tetragonal LaOBr (P4/nmm, #129), calculated at 300 K by r²SCAN → cubic force at classical thermal amplitudes (% of harmonic) 14, four-phonon scattering as a percentage of all scattering of heat-carrying phonons 9, off-diagonal contribution to lattice thermal conductivity in percent 3
monoclinic SrCuSe2O6 (C2/c, #15), calculated at 600 K by r²SCAN → cubic force at classical thermal amplitudes (% of harmonic) 24, four-phonon scattering as a percentage of all scattering of heat-carrying phonons 20, off-diagonal contribution to lattice thermal conductivity in percent 27
monoclinic MgSrBaSi2O7 (P2_1, #4), calculated at 300 K by r²SCAN → cubic force at classical thermal amplitudes (% of harmonic) 15, four-phonon scattering as a percentage of all scattering of heat-carrying phonons 7, off-diagonal contribution to lattice thermal conductivity in percent 16
ThNF (R-3m), at 300 K by r²SCAN → cubic force at classical thermal amplitudes (% of harmonic) 12, four-phonon scattering as a percentage of all scattering of heat-carrying phonons 4, off-diagonal contribution to lattice thermal conductivity in percent 2
rhombohedral FeCo2GeO6 (R3, #146), calculated at 600 K by r²SCAN+U → cubic force at classical thermal amplitudes (% of harmonic) 20, four-phonon scattering as a percentage of all scattering of heat-carrying phonons 7, off-diagonal contribution to lattice thermal conductivity in percent 7
rhombohedral Zn2SeS (R3m, #160), calculated at 300 K by r²SCAN → cubic force at classical thermal amplitudes (% of harmonic) 20, four-phonon scattering as a percentage of all scattering of heat-carrying phonons 13, off-diagonal contribution to lattice thermal conductivity in percent 1
monoclinic ZrHfSrBaO6 (P2_1, #4), calculated at 300 K by r²SCAN → cubic force at classical thermal amplitudes (% of harmonic) 14, four-phonon scattering as a percentage of all scattering of heat-carrying phonons 20, off-diagonal contribution to lattice thermal conductivity in percent 33
orthorhombic CrCa3N3 (Cmcm, #63), calculated at 600 K by r²SCAN → cubic force at classical thermal amplitudes (% of harmonic) 25, four-phonon scattering as a percentage of all scattering of heat-carrying phonons 13, off-diagonal contribution to lattice thermal conductivity in percent 11
Nd2TeS2 (P-3m1), at 600 K by r²SCAN+rVV10 → cubic force at classical thermal amplitudes (% of harmonic) 27, four-phonon scattering as a percentage of all scattering of heat-carrying phonons 17, off-diagonal contribution to lattice thermal conductivity in percent 5
tetragonal Sc2P3N7 (P-42_1m, #113), calculated at 300 K by r²SCAN → cubic force at classical thermal amplitudes (% of harmonic) 11, four-phonon scattering as a percentage of all scattering of heat-carrying phonons 9, off-diagonal contribution to lattice thermal conductivity in percent 7
PbO-type FeSe, calculated at 300 K by r²SCAN+rVV10 → cubic force at classical thermal amplitudes (% of harmonic) 21, four-phonon scattering as a percentage of all scattering of heat-carrying phonons 35, off-diagonal contribution to lattice thermal conductivity in percent 1
14H-SiC (P3m1), at 600 K by r²SCAN → cubic force at classical thermal amplitudes (% of harmonic) 14, four-phonon scattering as a percentage of all scattering of heat-carrying phonons 3, off-diagonal contribution to lattice thermal conductivity in percent 2
monoclinic In2Cu2Se3S (C2, #5), calculated at 300 K by r²SCAN → cubic force at classical thermal amplitudes (% of harmonic) 22, four-phonon scattering as a percentage of all scattering of heat-carrying phonons 17, off-diagonal contribution to lattice thermal conductivity in percent 2
triclinic Sr2P2TeO9 (P-1, #2), calculated at 600 K by r²SCAN → cubic force at classical thermal amplitudes (% of harmonic) 19, four-phonon scattering as a percentage of all scattering of heat-carrying phonons 26, off-diagonal contribution to lattice thermal conductivity in percent 52
tetragonal FeMnSbO6 (P4_2nm, #102), calculated at 300 K by r²SCAN+U → cubic force at classical thermal amplitudes (% of harmonic) 13, four-phonon scattering as a percentage of all scattering of heat-carrying phonons 3, off-diagonal contribution to lattice thermal conductivity in percent 2
cubic RuSe2 (Pa-3, #205), calculated at 600 K by r²SCAN → cubic force at classical thermal amplitudes (% of harmonic) 15, four-phonon scattering as a percentage of all scattering of heat-carrying phonons 11, off-diagonal contribution to lattice thermal conductivity in percent 2